With r²SCAN+rVV10, we obtain for an O atom (in C8H19O3Ti; bonded to C and Ti; one of 2 alike) of the adsorbed product of the step O-Ti(OtBu)3* + H2O → O-Ti(OH)(OtBu)2* + tBuOH (earlier: Ti(OtBu)4 binds at O-H and loses OtBu as tBuOH) on surface-hydroxylated anatase TiO₂(001) (4.7 OH_t/nm²) (surface coverage 0.78 nm⁻²) (remark: the real surface's full reconstruction is left out; the product may have lower forms) an O–C bond length of 1.43 Å, an O–Ti bond length of 1.78 Å and a z − z(top heavy atom of the adsorbate-free surface) of 2.3 Å.
With r²SCAN+rVV10, we obtain for an O atom (in C3H7AlO; bonded to C and Al, and to Ga of the surface) of the adsorbed product of the step O-H* + O-AlMe(OiPr)* → (O)2Al(OiPr)* + CH4 (earlier: AlMe2(OiPr) monomer binds at O-H and loses Me as CH4) on amorphous InGaZnO₄ surface at a coverage of 6.9 OH per nm² (surface coverage 0.86 nm⁻²) (remark: one small patch, and a learned potential made the glass; the surface is metastable, as it has a lower form; the product may have lower forms) an O–C bond length of 1.45 Å, an O–Al bond length of 1.81 Å, a length of the O-Ga bond to the substrate of 2.00 Å and a z − z(top heavy atom of the adsorbate-free surface) of 0.6 Å.
Calculations on an O atom (bonded to C; one of 5 alike) of intact adsorbed dicobalt hexacarbonyl tert-butylacetylene on monoclinic HfO₂(-111) fluorinated to 18.3 F atoms/nm² (surface coverage 0.76 nm⁻²) with r²SCAN+rVV10 (remark: the surface is metastable, as it has a lower form; a bond of the surface opens) yield an O–C bond length of 1.14 Å and a z − z(top heavy atom of the adsorbate-free surface) of 1.6 Å.